Simulation summary

SrPd5Te2 (Immm, #71) | r2SCAN meta-GGA | resistivity times mean free path along worst axis: 25.2 ×10⁻¹⁶ Ω m²
Ba3BiSb2O9 (P-3m1, #164) | r2SCAN meta-GGA | resistivity times mean free path along worst axis: 71.2 ×10⁻¹⁶ Ω m²
Nb2Mn3Ru (C2/m, #12) | r2SCAN meta-GGA | resistivity times mean free path along worst axis: 27.0 ×10⁻¹⁶ Ω m²
Ti4Sb2N (Pbam, #55) | r2SCAN meta-GGA | resistivity times mean free path along worst axis: 31.3 ×10⁻¹⁶ Ω m²